Computed values

Ni4 W1 [R-3m, No. 166]
functional: HISS
remark: doubtful: the cell isn't fully relaxed
magnetic moment: 0.70 μB per atom

NiSnF6 [R-3], -1% uniaxial strain along [0001]
functional: vdW-DF-C09
remark: doubtful: it relaxed to a cell whose proportions differ from the given one's by over 8%
magnetic moment: 0.25 μB per atom

TiAgSn [F-43m], on the lattice of ScAgSn
functional: DFT (LDA)
magnetic moment: 0.18 μB per atom

Co2 Ge2 Ni1 Pt1 [Pmm2, No. 25]
functional: DFT-HSE06
remark: doubtful: the cell isn't fully relaxed
magnetic moment: 0.45 μB per atom

Heusler MnCo2Sb
functional: DFT-PBEsol
magnetic moment: 1.48 μB per atom

FePt [P4/nmm]
functional: DFT-r2SCAN
remark: doubtful: it relaxed to a cell whose proportions differ from the given one's by over 8%
magnetic moment: 1.75 μB per atom
experiment: FePt (L1_0, P4/mmm): saturation moment per atom 1.7 μB (approximate value, magnetometry)

Fe5Ni [P4/mmm], +1.5% uniaxial strain along [001]
functional: SCAN+rVV10
remark: not the ground state
magnetic moment: 2.41 μB per atom

Ir2 O8 Ta1 V1 [Immm, No. 71]
functional: LDA+SOC
magnetic moment: 0.00 μB per atom

In1 Ni3 [P63/mmc, No. 194]
functional: rev-vdW-DF2
magnetic moment: 0.13 μB per atom

Hf1 K2 O6 Ru1 [Fm-3m, No. 225]
functional: DFT-r2SCAN
remark: doubtful: the cells may be in different spin or electronic states, so their differences needn't come from the stated change
magnetic moment: 0.20 μB per atom

Hf1 Ni3 Zn4 [I4/mmm, No. 139], on the lattice of HfTi3Zn4
functional: PBEsol+SOC
magnetic moment: 0.02 μB per atom

TiCo2In [Fm-3m]
functional: DFT-PBEsol
magnetic moment: 0.26 μB per atom

Au2 Cr1 Pd1 [P4/mmm, No. 123]
functional: HSE12
magnetic moment: 1.14 μB per atom

F6 Ir1 Na1 [R-3, No. 148], +3% uniaxial strain along [1-100]
functional: DFT-HSE06
magnetic moment: 0.25 μB per atom

Co3 Ga1 Mn2 [Cmmm, No. 65]
functional: DFT-PBEsol
magnetic moment: 1.35 μB per atom

Fe1 Hf1 S2 [P-31m, No. 162]
functional: DFT (LDA)
remark: not the ground state
magnetic moment: 0.59 μB per atom

L12 CrNi3, +2% uniaxial strain along [001], other dimensions held
functional: LAK
magnetic moment: 1.10 μB per atom

In1 Ni5 [P-62m, No. 189], on the lattice of Cu5In
functional: DFT-r2SCAN
magnetic moment: 0.44 μB per atom

Ba2 O6 Ru1 Sc1 [Fm-3m, No. 225]
functional: r2SCAN+SOC
remark: not the ground state
magnetic moment: 0.30 μB per atom

Cl4 Co1 F2 Sn1 [P-1, No. 2]
functional: DFT-HSE06
magnetic moment: 0.38 μB per atom

Ce2O2S [P-3m1]
functional: DFT-PBEsol
magnetic moment: 0.40 μB per atom

Ta2VPd9 [P-3m1]
functional: DFT-HSE06
magnetic moment: 0.26 μB per atom

Co3 Ru2 [C2/m, No. 12]
functional: HSEsol
magnetic moment: 1.41 μB per atom

Ag1 Cu1 Mn1 Si1 Te4 [I-4, No. 82], on the lattice of CuAgHgSiTe4
functional: DFT-r2SCAN
magnetic moment: 0.62 μB per atom